Calculated properties

With AM05, we obtain for a neutral scandium-on-sodium antisite in rhombohedral ScNaNCl [R3m, rhombohedral] (52-atom cell, from the pure elements) (remark: doubtful: it includes the strain energy of another functional's geometry) a formation energy of 0.34 eV.
With PBEsol, we obtain for the neutral S vacancy (V_S) (site 3 of 5) in Sn2Hf2S7Te [Cm, no. 8] (24-site supercell, all Δμ = 0 relative to the elemental phases) a formation energy of 1.71 eV.
Calculations on the neutral Al vacancy (V_Al) in AlCo [P4/mmm, no. 123] (32-atom supercell at -0.5% equibiaxial strain parallel to (001), Al-rich growth conditions) with PET-OMat-S (machine-learned potential) yield a formation energy of 3.05 eV.
Calculations on the neutral Mo vacancy (V_Mo) (site 1 of 3) in Mo3WS2Se6 [Cm, no. 8] (24-site supercell, all Δμ = 0 relative to the elemental phases) with optB88-vdW (remark: doubtful: it includes the strain energy of another functional's geometry) yield a formation energy of 5.05 eV.
Calculations on the neutral W vacancy (V_W) in hexagonal WSi2 [P6_222, no. 180] (27-atom cell, W-rich growth conditions) with PET-MAD-S 1.6 (machine-learned potential) yield a formation energy of 2.11 eV.
With LAK, we obtain for a neutral interstitial O atom (O_i) in RuGe [Pm-3m, no. 221] (32-atom cell, Ru-rich growth conditions) (remark: doubtful: it includes the strain energy of another functional's geometry) a formation energy of 2.14 eV.
Calculations on the neutral Ir vacancy (V_Ir) in ZnIr2Si2 [P-3m1, no. 164] (30-site supercell, all Δμ = 0 relative to the elemental phases) with PBE yield a formation energy of 1.62 eV.
With r²SCAN, we obtain for the neutral Nb vacancy (V_Nb) in D022 Pd3Nb (36-atom cell, Nb-rich growth conditions) (remark: doubtful: it includes the strain energy of another functional's geometry) a formation energy of 2.45 eV.
Calculations on the neutral Hf vacancy (V_Hf) (next to 2 C and 4 N) in Hf4CN3 [I4/mmm, no. 139] (32-site supercell, all Δμ = 0 relative to the elemental phases) with PBEsol yield a formation energy of 4.35 eV.
With PBEsol, we obtain for a neutral Be vacancy in BeTiCTe [R3m] (28-atom cell, from the pure elements) a formation energy of -0.02 eV.
Calculations on the neutral Al vacancy (V_Al) (site 1 of 2) in AlGa2As3 [P3m1, no. 156] (36-site supercell, all Δμ = 0 relative to the elemental phases) with PET-MAD-S 1.6 (machine-learned potential) yield a formation energy of 4.27 eV.
With rev-vdW-DF2, we obtain for a neutral S antisite on the Mo site (S_Mo) (site 1 of 2) in TaMo2TiS8 [Pmm2, no. 25] (24-site supercell, all Δμ = 0 relative to the elemental phases) (remark: doubtful: it includes the strain energy of another functional's geometry) a formation energy of 4.04 eV.
With PBE, we obtain for a neutral Os antisite on the As site (Os_As) in filled skutterudite Os4LaAs12 (34-site supercell, all Δμ = 0 relative to the elemental phases) a formation energy of 2.41 eV.
With PBE, we obtain for a neutral Si interstitial (Si_i) in Cu4Zr3Si2 [P31m, no. 157] (27-site supercell, all Δμ = 0 relative to the elemental phases) (remark: doubtful: it includes the strain energy of another functional's geometry) a formation energy of 2.93 eV.
Calculations on a neutral Br antisite on the Cl site (Br_Cl) in Cu2ClBr [P2_13, no. 198] (32-site supercell, all Δμ = 0 relative to the elemental phases) with AM05 yield a formation energy of 0.22 eV.
Calculations on a neutral Ga interstitial (Ga_i) in Ga4InN5 [I-4, no. 82] (30-site supercell, all Δμ = 0 relative to the elemental phases) with r²SCAN yield a formation energy of 7.33 eV.
Calculations on the neutral Hf vacancy (V_Hf) (site 1 of 2) in Ni3Ti-type Pd3Hf (32-atom cell, Hf-rich growth conditions) with MACE-MPA-0 (machine-learned potential) yield a formation energy of 4.07 eV.
With r²SCAN, we obtain for a neutral interstitial Li atom (Li_i) in Y2O3 [R-3c, no. 167] (30-atom cell, Y-rich growth conditions) a formation energy of 2.05 eV.
Calculations on a neutral Ni interstitial (Ni_i) in Ni3Cs2Se4 [Fmmm, no. 69] (36-site supercell, all Δμ = 0 relative to the elemental phases) with PET-OMat-S (machine-learned potential) yield a formation energy of 1.66 eV.
Calculations on the neutral S vacancy (V_S) in Hg2STe [P6_3mc, no. 186] (32-site supercell, all Δμ = 0 relative to the elemental phases) with PBEsol yield a formation energy of 1.18 eV.
With MACE-MPA-0 (machine-learned potential), we obtain for the neutral O vacancy (V_O) in rhombohedral ScCuO2 (28-site supercell, all Δμ = 0 relative to the elemental phases) a formation energy of 5.15 eV.
With PBE, we obtain for a neutral interstitial H atom (H_i) in rock-salt TaC [Fm-3m, no. 225] (32-atom cell, C-rich growth conditions) a formation energy of 2.03 eV.
Calculations on the neutral Se vacancy (V_Se) in a sheet of TiSSe (36-site supercell, all Δμ = 0 relative to the elemental phases) with PET-OMat-S (machine-learned potential) yield a formation energy of 1.17 eV.
Calculations on a neutral Sn interstitial in SnCdTe2 [R-3m] (28-atom cell, from the pure elements) with PET-MAD-S 1.6 (machine-learned potential) yield a formation energy of 1.57 eV.
With PBEsol, we obtain for the neutral Sn vacancy (V_Sn) in SnAuY [P6_3mc, no. 186] (36-site supercell, all Δμ = 0 relative to the elemental phases) a formation energy of 2.99 eV.
Calculations on a neutral Mg antisite on the Cd site (Mg_Cd) in ZnCdMg2O4 [Cm, no. 8] (32-site supercell, all Δμ = 0 relative to the elemental phases) with r²SCAN (remark: doubtful) yield a formation energy of -3.52 eV.
Calculations on the neutral As vacancy (V_As) (5-fold site) in Zr2As3Se [P4mm, no. 99] (24-site supercell, all Δμ = 0 relative to the elemental phases) with SevenNet-l3i5 (machine-learned potential) yield a formation energy of 2.01 eV.
Calculations on a neutral C interstitial in Ta3B2 [P4/mbm] (30-atom cell, B-rich) with PBE yield a formation energy of 1.81 eV.
Calculations on a neutral Ta antisite on the Nb site (Ta_Nb) in NbTaVC3 [P3m1, no. 156] (24-site supercell, all Δμ = 0 relative to the elemental phases) with MS2 (remark: doubtful: it includes the strain energy of another functional's geometry) yield a formation energy of -0.06 eV.
Calculations on a neutral Pb vacancy in Pb2ZrTiO6 [P4mm] (30-atom cell, from the pure elements) with PET-MAD-S 1.6+D3(BJ) (machine-learned potential) yield a formation energy of 4.68 eV.
With PBE+D3(BJ), we obtain for the neutral S vacancy (V_S) (6-fold site) in Bi4S3Te3 [P-1, no. 2] (30-site supercell, all Δμ = 0 relative to the elemental phases) a formation energy of 2.17 eV.
With SCAN, we obtain for the neutral Ti vacancy (V_Ti) in Ti2PbSrO6 [Pmm2, no. 25] (30-site supercell, all Δμ = 0 relative to the elemental phases) (remark: doubtful: it includes the strain energy of another functional's geometry) a formation energy of 14.31 eV.